First-principles data

- tetragonal TaAuAg (P4/nmm, no. 129): r²SCAN-L volume per atom 17.8 Å³ per atom
- tetragonal ordered In₀.₅Al₀.₅Si (P4/mmm, no. 123): DFT (r2SCAN) volume per atom 18.6 Å³ per atom